First-principles data

Calculations on the etch step (*Si)SiF3 → *SiF + SiF2(g) (SiF2 leaving) on Si(111):H with one H per top Si (1.15 nm² cell) with RPBE//r2SCAN+rVV10 (remark: r2SCAN+rVV10 missed its lab check on barriers) yield an activation barrier of 2.11 eV, a reverse barrier (from the adsorbed products) of 0.41 eV and an overall barrier (largest rise from any state to a later one, desorption included) of 2.11 eV.

Calculations on the reaction O-H* + InCl3 → O-InCl2* + HCl (first ligand exchange) on (101) face of α-cristobalite (SiO$_{2}$) bearing 4.9 single silanols (≡Si–OH) per square nanometre (1.63 nm² cell) with HSE06-D3(BJ)//r2SCAN+rVV10 with a ωB97M-V cluster correction (remark: r2SCAN+rVV10 missed its lab check on barriers) yield an activation barrier (from the adsorbed state) of 0.80 eV, a transition-state energy (relative to the separated reactants) of -0.61 eV, a reverse barrier (from the adsorbed products) of 0.12 eV and an overall barrier (largest rise from any state to a later one, desorption included) of 1.06 eV.